{"compound": "trigonal HfWC", "space_group": "P3m1", "method": "GGA-PBEsol", "remark": "doubtful", "resistivity from phonons at 300 K (in the basal plane) [μΩ cm]": 92.35, "resistivity from phonons at 300 K (along c) [μΩ cm]": 85.16, "electron-phonon coupling constant λ": 0.207, "electrons' mean free path at 300 K [nm]": 5.527}
{"compound": "rhombohedral V₂MoB₆", "space_group": "R-3m", "method": "GGA-PBE", "remark": "doubtful: the cell and its end members may not have kept one structure", "energy of mixing from VB2 and MoB2 in the P6/mmm structure [meV/atom]": 3.707}
{"compound": "monoclinic Mg₂TeSe", "space_group": "Cm", "method": "PET-OMAD-S (machine-learned potential)", "volume [Å³ per atom]": 29.6}
{"compound": "breithauptite (NiSb)", "method": "PET-OMat-S (machine-learned potential)", "lowest optical phonon at the zone centre (negative if imaginary) [cm⁻¹]": 129.3}